Computed values

At the RPBE level, ScInGa$_{2}$O$_{6}$ (#146) (remark: doubtful: it includes the strain energy of another functional's geometry) shows a formation energy of -2.0 eV per atom.
According to r²SCAN+rVV10, Ge6SSe3Te2 (C2/m) has a formation energy of -0.1 eV per atom.
According to SevenNet-0+D3(BJ) (machine-learned potential), Si2CO6 (C222) has a formation energy of -2.2 eV per atom.
At the MACE-MPA-0 (machine-learned potential) level, Hf$_{2}$TaC$_{2}$N (#164) shows a formation energy of -1.2 eV per atom.
According to r²SCAN, Pb$_{2}$AsTaO$_{6}$ (#38) (remark: doubtful: it includes the strain energy of another functional's geometry) has a formation energy of -1.9 eV per atom.
According to GGA-PBE, ordered Sc$_{0.5}$In$_{0.5}$N (#10) (remark: doubtful: it includes the strain energy of another functional's geometry) has a formation energy of -0.8 eV per atom.
According to GGA-PBEsol, Ba2GeMoO6 (P4/mmm) (remark: doubtful: it includes the strain energy of another functional's geometry) has a formation energy of -2.3 eV per atom.
At the PBE+D3(BJ) level, Mo3WS8 (P-6m2) shows a formation energy of -1.0 eV per atom.
According to PET-OMat-S (machine-learned potential), Cu$_{6}$NBr$_{3}$ (#225) has a formation energy of 0.2 eV per atom.
According to GGA-PBEsol, HfSnSi$_{2}$O$_{8}$ (#82) has a formation energy of -2.7 eV per atom.
According to GGA-PBE, IrAgO$_{3}$ (#227) (remark: doubtful: it includes the strain energy of another functional's geometry) has a formation energy of -0.5 eV per atom.
According to r²SCAN, SnO2 (P6222) has a formation energy of -1.4 eV per atom. In the lab, SnO2 (tetragonal, P42/mnm) shows a formation enthalpy of -580.7 kJ/mol (298 K).
At the PET-OMat-S (machine-learned potential) level, ordered Al$_{0.25}$In$_{0.75}$P (#215) shows a formation energy of -0.3 eV per atom.
According to PET-OMat-S (machine-learned potential), Cr$_{2}$W$_{3}$N$_{5}$ (#187) has a formation energy of -0.4 eV per atom.
According to PET-OMAD-S (machine-learned potential), TiNbN2 (C2/m) has a formation energy of -1.6 eV per atom.
According to GGA-PBEsol, TiSiC$_{2}$ (#156) has a formation energy of -0.1 eV per atom.
According to GGA-PBEsol, IrPtGeSi (Pmn21) has a formation energy of -0.6 eV per atom.
According to MS2, HfZr3N4 (Cmmm) (remark: doubtful: it includes the strain energy of another functional's geometry) has a formation energy of -1.9 eV per atom.
According to GGA-PBE, In$_{3}$Ga$_{3}$AlP$_{7}$ (#160) has a formation energy of -0.3 eV per atom.
According to PET-OMAD-S (machine-learned potential), CdHg3Se2Te2 (Pm) has a formation energy of -0.2 eV per atom.
According to LDA, NaLiTa$_{2}$O$_{6}$ (#25) has a formation energy of -3.0 eV per atom.
At the LDA level, Pb$_{3}$C$_{2}$Ge (#156) (remark: doubtful: it includes the strain energy of another functional's geometry) shows a formation energy of 1.2 eV per atom.
At the SCAN level, ZrNbWC$_{3}$ (#156) (remark: doubtful: it includes the strain energy of another functional's geometry) shows a formation energy of -0.5 eV per atom.
At the PET-MAD-S 1.6+D3(BJ) (machine-learned potential) level, NaBrF (#139) shows a formation energy of -2.0 eV per atom.
At the LDA level, PdFeCo$_{3}$Ni$_{3}$ (#99) (remark: doubtful: it includes the strain energy of another functional's geometry) shows a formation energy of 0.1 eV per atom.
At the GGA-PBEsol level, HfNb (#166) shows a formation energy of 0.2 eV per atom.
At the GGA-PBEsol level, VNbO4 (Pmma) (remark: doubtful: it includes the strain energy of another functional's geometry) shows a formation energy of -2.4 eV per atom.
According to AM05, V$_{6}$AlSiC$_{4}$ (#187) (remark: doubtful: it includes the strain energy of another functional's geometry) has a formation energy of -0.6 eV per atom.
According to GGA-PBE, TiWO$_{5}$ (#31) has a formation energy of -2.5 eV per atom.
At the SevenNet-l3i5 (machine-learned potential) level, ordered Zr$_{0.25}$Hf$_{0.75}$Si$_{2}$ (#38) shows a formation energy of -0.6 eV per atom.
According to LAK, FeCo$_{7}$ (#35) (remark: doubtful: it includes the strain energy of another functional's geometry) has a formation energy of 0.0 eV per atom.
At the PBEsol+D3(BJ) level, Bi$_{3}$Sb$_{3}$Se$_{4}$S$_{2}$ (#156) (remark: doubtful: it includes the strain energy of another functional's geometry) shows a formation energy of -0.2 eV per atom.